compound, symmetry, case, theory, remark, result
ordered Ba1.5Sr0.5ScTaO6, Pn-3m, -, HSEsol, without LO-TO splitting, highest-frequency Γ mode without LO–TO splitting 860 1/cm
Tc5Si3, P4/mmm, -, r2SCAN, -, ΔHf -0.43 eV per atom
GaTeCl, Pbca, -, "a calculation of effective masses (r²SCAN on HSE06+D3's structure, without spin-orbit coupling)", -, DOS effective mass of electrons mde 1.56 m_e; hole density-of-states effective mass 3.79 m_e; average hole effective mass 1.34 m_e; minimum CB to CB+1 separation ΔE_min around the CBM 0.07 eV; effective electron mass mn* in the direction of lowest mass 0.57 m_e; heaviest principal electron mass 0.84 m_e
MgBeSe2 (102) surface, I-42d, -, r2SCAN, -, surface energy 0.50 J m-2
AlVTe2O8, P2_1/c, -, r²SCAN+D4, -, largest principal value of the lattice thermal conductivity tensor at room temperature from r²SCAN with van der Waals interactions 3.8 W/m·K
mullite-type BiMn2O5, -, temperature: 300, Boltzmann equation in r²SCAN+U, -, mean fractional linewidth ⟨Γ/ω⟩ at room temperature from the r2SCAN+U phonon Boltzmann equation 1.45 %; wave-like tunneling fraction of the lattice thermal conductivity at room temperature from the Boltzmann transport equation with r2SCAN+U 8.81 %
Ca2TiTa2N5, R3m, -, r2SCAN, -, modulus of rigidity (G) 159 GPa; modulus of elasticity 387 GPa
KPb4V3O12, P6_3, -, r²SCAN+U, -, density 6.10 g cm⁻³; decomposition energy ΔEd (compound minus competing phases) -18 meV atom⁻¹